Simulation summary

- gaseous TaCl3(NH2)⁻, singlet, anion of: amidotrichlorotantalum: ωB97X-D3(BJ) center-to-ligand d_min(Ta–Cl) 2.374 Å, longest center-to-ligand Ta–Cl distance 2.394 Å, interatomic distance d(Ta-N) 2.005 Å, smallest Cl–Ta–Cl valence angle 93 °, widest Cl–Ta–Cl angle 174 °, smallest angle subtended at tantalum by its chlorine and nitrogen neighbours 87 °
- gaseous TaCl4I, name: tetrachloroiodotantalum: ωB97X-D3(BJ) center-to-ligand d_min(Ta–Cl) 2.268 Å, longest center-to-ligand Ta–Cl distance 2.310 Å, interatomic distance d(Ta-I) 2.608 Å, smallest Cl–Ta–Cl valence angle 90 °, widest Cl–Ta–Cl angle 180 °, smallest angle subtended at tantalum by its chlorine and iodine neighbours 90 °